Ag$_3$PS$_4$ [P-43m] | HSE (remark: doubtful: it includes the strain energy of another functional's geometry) | formation energy -0.23 eV per atom
ordered Sn$_{1.5}$Si$_{2.5}$Pb$_3$ [R3m] | r²SCAN | formation energy 0.32 eV per atom